Computed values

formula	space group	system	method	remark	result
Mg2CdSnZn4O8	P1, triclinic	-	mBJ	-	hole effective mass (harmonic mean over directions) 2.289 m_e
MnSi2(101)	I4/mcm, tetragonal	5.4 Å film	PBE	doubtful	mean distance to the closest neighbouring atom 2.337 Å; extent of the slab's atomic coordinates along the surface normal 4.005 Å; closest atom–atom distance 2.261 Å